Simulation summary

With PBEsol, we obtain for CsInSe (P4/nmm) an extinction coefficient κ (λ = 193 nm) of 1.165.
Calculations on InScB2N4 (P3m1) with PBEsol yield an extinction coefficient κ (λ = 193 nm) of 1.305.
With PBEsol, we obtain for tetragonal Zn₂Pb₃S₅ (I4̄m2) an extinction coefficient κ (λ = 193 nm) of 1.830.
With G0W0+BSE, we obtain for PF3 (Ama2) an extinction coefficient κ (λ = 193 nm) of 0.000.
With PBEsol, we obtain for orthorhombic InB₄N₅ (Imm2) an extinction coefficient κ (λ = 193 nm) of 0.484.
With PBEsol, we obtain for rhombohedral ordered LaAl₀.₅In₀.₅O₃ (R3̄) an extinction coefficient κ (λ = 193 nm) of 0.975.
With LDA, we obtain for tetragonal ZrSr₂O₂Te₂ (I4/mmm) an extinction coefficient κ (λ = 193 nm) of 2.057.
With PBEsol, we obtain for tetragonal WTa₂HfO₁₀ (P4) (external pressure of 10 GPa) (remark: doubtful: two programs disagree under PBEsol) an extinction coefficient κ (λ = 193 nm) of 1.460.
Calculations on Sc2Se3 (Pnma) with rev-vdW-DF2 yield an extinction coefficient κ (λ = 193 nm) of 1.766.
With HSE06, we obtain for cubic potassium niobium oxide (KNbO₃) (Pm3̄m) (under uniaxial strain of -1% in the [001] direction) (remark: doubtful: two programs disagree under PBEsol) an extinction coefficient κ (λ = 193 nm) of 1.226.
Calculations on rhombohedral Sc₆TeO₁₂ (R3̄) with HSE06 (remark: doubtful: two programs disagree under PBEsol) yield an extinction coefficient κ (λ = 193 nm) of 0.117.
Calculations on tetragonal ordered Mg₀.₄Hg₀.₆Te (I4̄m2) with PBEsol yield an extinction coefficient κ (λ = 193 nm) of 2.308.